NbMo2ReS8, sheet, +3% biaxial strain in its plane by HSE → electron affinity χ 4.75 eV
MoTe2, freestanding sheet by PW91 → electron affinity χ 3.89 eV